Computed values

At the r2SCAN+rVV10 with HSE06 band edges level, a substitutional platinum impurity at the indium site in ordered In0.75Al0.25As (P-43m, No. 215) (ordered alloy) shows a zero phonon line (hole capture at charge -1) of 0.70 eV.

At the PBEsol on rescaled r2SCAN geometries level, a freestanding nanowire (growth direction [100], diameter 0.62 nm) of Al3Zr (I4/mmm, No. 139) (D0₂₃ structure, 7 atoms per repeat unit, composition Al5Zr2) shows a density of states at the Fermi level of 0.761 states/(eV atom).

According to r2SCAN+rVV10, the reaction Si-O + NH3 → Si-NH2 + H-O of one molecule with one Si-O bond in densified glassy SiO2 (for one 1.65 Å Si–O bond chosen for its low-energy transition state, attacked Si coordinated by 4 O, leaving O by 2 Si, Si–O–Si angle 123°) (remark: this method missed its lab check on reaction energies; the glass is a bond-switching model) has a free energy of reaction (each gas at 1 bar, 25 °C) of 0.31 eV, a free energy of reaction (each gas at 1 bar, 400 °C) of 0.92 eV and a free energy of reaction (each gas at 1 bar, 900 °C) of 1.68 eV.

According to r²SCAN, Mg-doped InAlP2 (P-4m2, 1.4×10²¹ cm⁻³, 12.5% of Al sites substituted) (chemically ordered alloy, periodic neutral impurities, r2SCAN lattice of the undoped host, spin-orbit coupling neglected) (remark: not checked against measurements) has a Fermi level below the valence band edge of 0.255 eV and a Fermi level below the conduction band edge of 2.192 eV.

According to transition-state theory on r2SCAN+rVV10 with PBEsol's prefactor, an Ag monomer on W(211) (remark: this method missed its lab check on barriers; the slab's magnetism may be an artefact) has a rate per path of hopping in the easiest direction (25 °C) of 6.3e+07 s⁻¹, a rate per path of hopping in the easiest direction (100 °C) of 4.4e+08 s⁻¹, a rate per path of hopping in the easiest direction (250 °C) of 4e+09 s⁻¹ and a rate per path of hopping in the easiest direction (400 °C) of 1.4e+10 s⁻¹.

At the BEEF-vdW on rev-vdW-DF2 geometries level, an ordered monolayer of the thiol C11H22S (R-SH → RS* + ½ H2, R = undec-10-enyl) on clean Ni(111) (4.81 molecules/nm², 1 per cell) (remark: not checked against measurements; uncertain by about 0.2 μB) shows a change in the ferromagnetic slab's spin moment on coating of -0.4 μB per molecule.

At the r²SCAN level, V_O in a-Ga-Sn-Zn-O (Ga:Sn:Zn = 1:2:4) (remark: a learned potential made the glass; not checked against measurements; the RPA puts such levels lower in energy; some of its traps are shallow in r2SCAN, and may ionise in a larger cell) shows a standard deviation over sites of the transition level (+2/0) of 0.53 eV, a standard deviation over sites of the transition level (+2/0, after any downhill hop at each charge) of 0.42 eV and a standard deviation over sites of the transition level (+2/0, with both charges kept at one site) of 0.28 eV.

According to r²SCAN, a Ga atom (bonded to 4 O; 3.62 Å from the defect) at an O vacancy (charge +2; the missing O was bonded to 2 Ga and 1 Zn; nearest metals Ga at 1.9 Å, Zn at 2.2 Å, Zn at 3.3 Å, Zn at 3.5 Å and Zn at 3.5 Å) in amorphous Ga-Zn-O with Ga:Zn = 1:5 (remark: not checked against measurements; a learned potential made the glass; includes a lasting rearrangement of the glass; without the cell's charged background, about 0.2 eV higher per unit of positive charge; with the core hole its sign may differ) has an initial-state Ga 1s binding-energy shift (relative to its element's mean in the defect-free film) of -0.10 eV and an initial-state Ga 1s binding-energy shift (relative to the same atom without the defect) of -0.10 eV.

According to HSE06, Al on Ga's site next to Be on Ga's site in wurtzite GaN (P63mc) (charge 0, spin 1/2, about Cs symmetry, nucleus: N with 1 Al at 1.89 Å and 2 Ga at 1.94 Å, with the most spin) has a net p spin on the atom (in its PAW sphere) of 0.510 electrons.

According to HSE06, the complex formed by substitutional gold and substitutional indium in diamond cubic Si (charge 0, spin 1, about C3v symmetry, nucleus: Si with 3 Si at 2.33 to 2.35 Å and 1 In at 2.54 Å, 4.26 Å from the atom with the most spin, mean of 3 alike) (remark: the ground state is unsure) has a net spin on the atom (in its Voronoi cell) of 0.039 electrons, a net s spin on the atom (in its PAW sphere) of 0.002 electrons and a net p spin on the atom (in its PAW sphere) of 0.017 electrons.

According to r2SCAN on HSE06 geometries, manganese at an interstitial site in zinc-blende Si0.5Ge0.5 (an ordered alloy, charge +1, spin 2, about C3v symmetry, nucleus: Mn with 4 Si at 2.40 to 2.52 Å and 6 Ge at 2.81 to 2.83 Å, part of the defect and with the most spin) (remark: transition-metal guests' couplings missed their lab check; the orbital term is left out, and may be large) has an isotropic ⁵⁵Mn hyperfine coupling a of -59.4 MHz and an axial ⁵⁵Mn hyperfine coupling b (A∥ = a + 2b) of -14.8 MHz.

At the r2SCAN+rVV10 level, the etch step (*Ge)3Ge(OH) + H2O(g) + H2O(g) → (*Ge)2Ge(OH)2 + *GeH + H2O(g) (H2O breaking the Ge-Ge back bond, with a second H2O as the proton's relay) on (111)-oriented germanium in which every top surface atom carries one H atom (supercell cross-section 1.25 nm²) (remark: not checked against measurements) shows a co-adsorption energy of both molecules before reaction (negative if bound) of -0.93 eV, a reaction energy (from the separated reactants to the separated products) of 0.67 eV, a reaction energy (from the separated reactants to the separated products, at the best site found) of 0.60 eV, a reaction energy (from the separated reactants to the adsorbed products, before desorption) of 0.34 eV and a desorption energy of the gaseous product of 0.33 eV.